Computed values

According to PET-OMAD-S (machine-learned potential), HfZrCS [P-6m2] has an isotropic shear modulus μ (Hill approximation) of 111.7 GPa, an aggregate Young's modulus Y (VRH) of 273.5 GPa, a C11 of 283.6 GPa, a C12 of 93.25 GPa, a C13 of 105.4 GPa and a C33 of 315.6 GPa.
According to PET-OMat-S (machine-learned potential), CdHgRu4P2 [C2/m] (superlattice with a 2 + 2 repeat) has an isotropic shear modulus μ (Hill approximation) of 41.86 GPa, an aggregate Young's modulus Y (VRH) of 114.0 GPa, a VRH Poisson's ratio of 0.362, an isotropic aggregate VP of 4.335 km/s, a transverse acoustic velocity vT in polycrystalline form of 2.017 km/s and a Debye characteristic temperature from elastic data of 269.9 K.
According to PET-OMAD-S (machine-learned potential), Hf2ZnN [R-3m] has an isotropic shear modulus μ (Hill approximation) of 81.02 GPa, an aggregate Young's modulus Y (VRH) of 205.4 GPa, a C11 of 278.6 GPa, a C12 of 84.93 GPa, a C13 of 98.42 GPa and a C33 of 212.8 GPa.
According to PET-OMat-S (machine-learned potential), dipalladium silicide [Fm-3m] has an isotropic shear modulus μ (Hill approximation) of 35.36 GPa, an aggregate Young's modulus Y (VRH) of 98.66 GPa, a maximum zone-centre phonon frequency ω_max of the modelled cell of 307.1 1/cm, a VRH Poisson's ratio of 0.395, an isotropic aggregate VP of 4.894 km/s and a transverse acoustic velocity vT in polycrystalline form of 2.037 km/s.
According to SevenNet-l3i5 (machine-learned potential), BaSrIn2Sn2H2 [Pc] (superlattice with a 2 + 2 repeat) has an isotropic shear modulus μ (Hill approximation) of 11.64 GPa, an aggregate Young's modulus Y (VRH) of 31.14 GPa, a VRH Poisson's ratio of 0.337, an isotropic aggregate VP of 2.969 km/s, a transverse acoustic velocity vT in polycrystalline form of 1.471 km/s and a Debye characteristic temperature from elastic data of 164.3 K.
At the PBEsol level, YScN2 [P4/mmm] (superlattice with a 1 + 1 repeat) shows an isotropic shear modulus μ (Hill approximation) of 140.8 GPa, an aggregate Young's modulus Y (VRH) of 337.5 GPa, a VRH Poisson's ratio of 0.198, an isotropic aggregate VP of 8.456 km/s, a transverse acoustic velocity vT in polycrystalline form of 5.189 km/s and a Debye characteristic temperature from elastic data of 728.0 K.
According to PET-MAD-S 1.6 (machine-learned potential), SrPdAu4 [P-6m2] has an isotropic shear modulus μ (Hill approximation) of 32.25 GPa, an aggregate Young's modulus Y (VRH) of 87.43 GPa, a C11 of 130.3 GPa, a C12 of 75.51 GPa, a C13 of 83.08 GPa and a C33 of 175.3 GPa.
According to PET-MAD-S 1.6 (machine-learned potential), ordered Mo0.5W0.5O3 [P3] (superlattice with a 1 + 1 repeat) has an isotropic shear modulus μ (Hill approximation) of 58.55 GPa, an aggregate Young's modulus Y (VRH) of 143.3 GPa, a maximum zone-centre phonon frequency ω_max of the modelled cell of 972.6 1/cm, a VRH Poisson's ratio of 0.224, an isotropic aggregate VP of 5.065 km/s and a transverse acoustic velocity vT in polycrystalline form of 3.020 km/s.
According to SevenNet-0 (machine-learned potential), HfZrCoNi [Amm2] has an isotropic shear modulus μ (Hill approximation) of 15.98 GPa, an aggregate Young's modulus Y (VRH) of 46.14 GPa, a VRH Poisson's ratio of 0.443, an isotropic aggregate VP of 3.996 km/s, a transverse acoustic velocity vT in polycrystalline form of 1.274 km/s and a Debye characteristic temperature from elastic data of 170.2 K.
At the MACE-MPA-0 (machine-learned potential) level, ZrNbFe [P4/mmm] (superlattice with a 1 + 1 repeat) shows an isotropic shear modulus μ (Hill approximation) of 32.67 GPa, an aggregate Young's modulus Y (VRH) of 91.16 GPa, a VRH Poisson's ratio of 0.395, an isotropic aggregate VP of 4.918 km/s, a transverse acoustic velocity vT in polycrystalline form of 2.048 km/s and a Debye characteristic temperature from elastic data of 268.0 K.
According to MACE-MPA-0 (machine-learned potential), ZrTiPt2Ni2Cd2 [P-4m2] (superlattice with a 1 + 1 repeat) has an isotropic shear modulus μ (Hill approximation) of 46.80 GPa, an aggregate Young's modulus Y (VRH) of 127.2 GPa, a VRH Poisson's ratio of 0.359, an isotropic aggregate VP of 4.366 km/s, a transverse acoustic velocity vT in polycrystalline form of 2.047 km/s and a Debye characteristic temperature from elastic data of 271.2 K.
At the PET-OMat-S (machine-learned potential) level, Co2Al2SiGe [P4/nmm] (2 + 2 superlattice) shows an isotropic shear modulus μ (Hill approximation) of 69.38 GPa, an aggregate Young's modulus Y (VRH) of 177.6 GPa, a C11 of 214.6 GPa, a C12 of 65.23 GPa, a C13 of 93.87 GPa and a C33 of 302.3 GPa.
According to PET-OMAD-S+D3(BJ) (machine-learned potential), Al2SeSBr2 [Pm] has an isotropic shear modulus μ (Hill approximation) of 14.55 GPa, an aggregate Young's modulus Y (VRH) of 37.56 GPa, a maximum zone-centre phonon frequency ω_max of the modelled cell of 489.7 1/cm and a VRH Poisson's ratio of 0.291.
According to SevenNet-l3i5 (machine-learned potential), SrRhNiSb2 [P4/nmm] has an isotropic shear modulus μ (Hill approximation) of 23.79 GPa, an aggregate Young's modulus Y (VRH) of 65.33 GPa, a C11 of 119.6 GPa, a C12 of 57.86 GPa, a C13 of 74.88 GPa and a C33 of 118.2 GPa.
According to SevenNet-l3i5 (machine-learned potential), V2SnSb [Pmmm] (1 + 1 superlattice) has an isotropic shear modulus μ (Hill approximation) of 46.63 GPa, an aggregate Young's modulus Y (VRH) of 123.7 GPa, a VRH Poisson's ratio of 0.326, an isotropic aggregate VP of 4.998 km/s, a transverse acoustic velocity vT in polycrystalline form of 2.539 km/s and a Debye characteristic temperature from elastic data of 313.9 K.
According to PET-OMat-S (machine-learned potential), FeAuGa2 [Pmma] has an isotropic shear modulus μ (Hill approximation) of 34.01 GPa, an aggregate Young's modulus Y (VRH) of 92.48 GPa, a maximum zone-centre phonon frequency ω_max of the modelled cell of 242.0 1/cm, a VRH Poisson's ratio of 0.360, an isotropic aggregate VP of 3.830 km/s and a transverse acoustic velocity vT in polycrystalline form of 1.793 km/s.
At the EAM (force field) level, Mg4NiPdAl2 [P-3m1] (superlattice with a 2 + 2 repeat) shows an isotropic shear modulus μ (Hill approximation) of 16.73 GPa, an aggregate Young's modulus Y (VRH) of 46.20 GPa, a VRH Poisson's ratio of 0.381, an isotropic aggregate VP of 5.087 km/s, a transverse acoustic velocity vT in polycrystalline form of 2.233 km/s and a Debye characteristic temperature from elastic data of 278.6 K.
According to SevenNet-0 (machine-learned potential), Ru2Pt3 [R-3m] has an isotropic shear modulus μ (Hill approximation) of 65.33 GPa, an aggregate Young's modulus Y (VRH) of 180.3 GPa, a C11 of 368.6 GPa, a C12 of 200.2 GPa, a C13 of 182.8 GPa and a C33 of 375.9 GPa.
According to PBEsol, Pb2SeS [P4/mmm] (3 + 3 superlattice) (remark: doubtful: the k-mesh, or the interpolation on it, may be too coarse) has an isotropic shear modulus μ (Hill approximation) of 30.51 GPa and an aggregate Young's modulus Y (VRH) of 77.71 GPa.
At the Stillinger-Weber (force field) level, zinc-blende cadmium(II) selenide [F-43m] shows an isotropic shear modulus μ (Hill approximation) of 31.25 GPa, an aggregate Young's modulus Y (VRH) of 78.48 GPa, a C11 of 87.50 GPa, a C12 of 36.53 GPa, a C44 of 35.82 GPa and a VRH Poisson's ratio of 0.256. As measured, CdSe (F-43m) has a Young's modulus of 53 GPa (film, on GaSb (211)B substrate, nanoindentation). As measured, CdSe (P63mc) has a shear modulus of 15.3 GPa and a Poisson's ratio of 0.37.
At the PET-OMat-S (machine-learned potential) level, FeRuSi4 [Pmma] (superlattice with a 2 + 2 repeat) shows an isotropic shear modulus μ (Hill approximation) of 92.23 GPa, an aggregate Young's modulus Y (VRH) of 234.4 GPa, a VRH Poisson's ratio of 0.271, an isotropic aggregate VP of 7.308 km/s, a transverse acoustic velocity vT in polycrystalline form of 4.099 km/s and a Debye characteristic temperature from elastic data of 569.3 K.
At the MACE-MPA-0 (machine-learned potential) level, Ga2AlBP3Sb [P3m1] (superlattice with a 1 + 1 repeat) shows an isotropic shear modulus μ (Hill approximation) of 28.09 GPa, an aggregate Young's modulus Y (VRH) of 75.03 GPa, a C11 of 97.80 GPa, a C12 of 48.12 GPa, a C13 of 63.67 GPa and a C33 of 169.9 GPa.
According to PET-OMAD-S (machine-learned potential), TaNbB4 [P6/mmm] (1 + 1 superlattice) has an isotropic shear modulus μ (Hill approximation) of 185.8 GPa, an aggregate Young's modulus Y (VRH) of 451.6 GPa, a C11 of 529.1 GPa, a C12 of 112.0 GPa, a C13 of 185.4 GPa and a C33 of 366.1 GPa.
According to SevenNet-0 (machine-learned potential), ZnSiO3 [R3c] has an isotropic shear modulus μ (Hill approximation) of 118.0 GPa, an aggregate Young's modulus Y (VRH) of 299.2 GPa, a C11 of 438.5 GPa, a C12 of 186.6 GPa, a C13 of 100.3 GPa and a C33 of 325.9 GPa.